Q: What does rev-vdW-DF2 give for the reaction HCOOH* + F* → HCOO* + HF* on Mo(110) precovered with 7.1 F per nm² (1.12 nm² cell) (remark: not checked against measurements; the layer rearranges into a higher form than its reference, and a lower one may exist; an adsorbed state may be short-lived)?
A: The ΔE_r (each adsorbed species calculated separately) is 0.30 eV.

Task: estimate the DFT-PBEsol result for a 4-atom Cu cluster adsorbed on H-passivated Si(100)-2×1, one H bonded to every dimer atom (unreacted with the surface) (remark: the same calculation in r2SCAN+rVV10 missed its lab check; an atom lies within the surface; rests on an intact structure that is metastable against reacting with the surface; the flat form isn't level).
Answer: energy of the heaped or upright form less the flat-lying form 0.03 eV

Q: What does ωB97M-V without VV10//ωB97X-D3(BJ) give for gaseous SiHBr2I (name: dibromoiodosilane) (remark: not checked against measurements)?
A: The orientationally averaged static electronic polarizability is 15.2 Å³.

Q: What does DFT-r2SCAN give for an In atom (bonded to 5 O; 3.06 Å from the defect) at interstitial H (charge +1; as a hydroxyl; nearest metals In at 2.9 Å, In at 2.9 Å, In at 2.9 Å, In at 3.1 Å and In at 3.1 Å) in In₂O₃ (amorphous) (remark: not checked against measurements; a learned potential made the glass; without the cell's charged background, about 0.2 eV higher per unit of positive charge; with the core hole its sign may differ)?
A: The initial-state chemical shift of the In 1s binding energy from its mean in the defect-free film is 0.34 eV and the In 1s BE shift (initial state only, same atom, defective minus pristine) is 0.02 eV.

Q: What does r2SCAN+rVV10 give for bis(ethylbenzene)molybdenum adsorbed on a full inhibitor layer of aniline (bound by aniline → C6H6N* + ½ H2; 4.5 per nm²) on clean TiN(100) surface (1.78 nm² cell) (remark: not checked against measurements; a structure isn't fully relaxed)?
A: The energy of molecular adsorption, with negative values meaning bound is -0.69 eV.

Task: estimate the rev-vdW-DF2 result for solid Ga2(C12H18N2O2)(Me)4 (C12H18N2O2 has SMILES CC([O-])=CC(C)=NCCN=C(C)C=C(C)[O-]) (molecular crystal, space group P-1, 1 formula unit per primitive cell, hypothetical packing copied from the Al analogue) (remark: this method missed its lab check on differences between like compounds; this functional's sublimation energies depend on the pseudopotentials).
Answer: electronic sublimation energy (no vibrational corrections) 151.2 kJ mol⁻¹, ΔH_sub(298 K) 145.7 kJ mol⁻¹, energy required to separate the crystal into isolated molecules frozen at their crystal geometry 165.4 kJ mol⁻¹ and energy change on relaxing an isolated molecule from its crystal geometry -14.2 kJ mol⁻¹

Q: What does ωB97M-V//ωB97X-D3(BJ) give for the gas-phase dissociative electron attachment e⁻ + 4-FC6H4NH2 → C6H6N⁻ (SMILES Nc1cc[c]cc1) + F (parent molecule: 4-fluoroaniline) (remark: not checked against measurements)?
A: The thermodynamic energy threshold E_thr at 0 K is 4.48 eV.

Q: What does RPBE on r2SCAN geometries give for Ag-site La at the energy barrier top for 1/6[112̄] shear on (111) in silver [#225] (remark: not checked against measurements)?
A: The E_seg at the site nearest the fault plane, negative for binding is -0.133 eV.

Task: estimate the DFT-PBEsol result for wurtzite ZnO with 66.7% Mg on the cation sublattice ((0001) film at +1% biaxial strain, one quasi-random Mg32Zn16O48 cell, uniform polarization reversal through the layered hexagonal structure) (remark: not checked against measurements).
Answer: ferroelectric switching barrier 83.5 meV per formula unit and E_reversed − E_initial (dopants fixed in place) -0.3 meV per formula unit

Task: estimate the B2GP-PLYP-D3(BJ)//ωB97X-D3(BJ) result for gaseous MoCl5(NHMe2) (name: pentachloro(dimethylamine)molybdenum) (remark: not checked against measurements; a ground state's spin is unsure).
Answer: AIE 8.21 eV

Task: estimate the CCSD(T)//ωB97X-D3(BJ) result for the vapor-phase oxidative addition (OA) step Co(CH₂CHCH₂)(CO)₂ + SiH₄ → CoH(CH₂CHCH₂)(SiH₃)(CO)₂ (remark: the same calculation in ωB97M-V missed its lab check on activation energies; a large T1 diagnostic; part of the path wasn't followed, so the barrier may be higher; its basis overbinds saddles with such heavy atoms, so the barrier is probably too low).
Answer: enthalpy change from the separated reactants to the singlet activated complex at 298 K -29.5 kJ mol⁻¹

Task: estimate the HSE06 on r2SCAN geometries result for InAs (F-43m) with C replacing 3.7% of the As atoms (6.6×10²⁰ cm⁻³) (periodic array of neutral dopants, at the undoped r2SCAN+rVV10 lattice, no spin-orbit coupling) (remark: this method missed its lab check).
Answer: computed change in the gap between the host-like VBM and CBM on doping -0.135 eV

Q: What does r2SCAN+rVV10 give for rutile TiO2 with 2 Al for Ti and 1 O vacancy in 8 formula units (lowest arrangement found, (100) film at 0% biaxial strain, space group Cm) (remark: not checked against measurements)?
A: The fractional contribution of oxygen to the valence band edge is 0.98, the fraction of Ti character at the bottom of the conduction band is 0.89 and the fraction of O character at the bottom of the conduction band is 0.09.

Task: estimate the PBEsol on HSE06 geometries result for interstitial C (charge +2; 7.3 Å into the 4H-SiC from the interface; nearest its centre are C at 0.0 Å, C at 1.3 Å and Si at 1.9 Å) in a stack of SiO₂ on (112̄0) 4H-SiC (remark: atoms' shifts narrowly missed their lab check; one small model of the interface).
Answer: initial-state shift in the 2p binding energy of one silicon atom caused by the defect centered 2.9 Å away 1.04 eV, defect-induced initial-state C 1s binding-energy shift averaged over 3 atoms 3.1 Å from the defect center 0.99 eV, initial-state shift in the 2p binding energy of one silicon atom caused by the defect centered 3.1 Å away 0.74 eV, initial-state shift in the 1s binding energy of one carbon atom caused by the defect centered 3.2 Å away 1.01 eV and initial-state shift in the 2p binding energy of one silicon atom caused by the defect centered 3.5 Å away 0.74 eV

Q: What does optB88-vdW//rev-vdW-DF2 give for cyclo[CH2CH2CH2CH2CH2] adsorbed on Ru(10-15) (remark: the same calculation in rev-vdW-DF2 missed its lab check on binding energies)?
A: The harmonic free energy of adsorption at 10 Pa and 200 °C is 0.41 eV, the harmonic free energy of adsorption at 10 Pa and 300 °C is 0.66 eV and the harmonic free energy of adsorption at 10 Pa and 400 °C is 0.91 eV.

Task: estimate the r2SCAN+rVV10 result for a shorted capacitor of wurtzite Al0.67Sc0.33N (0001) on Ti-ended TiN(111) and under Ru(0001) (8 cation planes thick, ordered alloy with zigzag chains of the rarer cation, rock-salt TiN and hcp Ru strained to fit the film, abrupt single-domain model, polarized away from the top interface, at the interface that the polarization points away from) (remark: not checked against measurements; the bottom electrode is strained by up to 5.6%).
Answer: vertical distance between the outermost film cations and the electrode's surface plane 2.53 Å, buckling of the first electrode layer 0.12 Å, Bader charge per unit area of the electrode half nearer the interface 1.97 e/nm², average atoms-in-molecules (AIM) charge q(N) of the film's outermost nitrogen -1.93 e and signed distance from the film's outermost cation plane to its outermost nitrogen atom (outward positive) 0.68 Å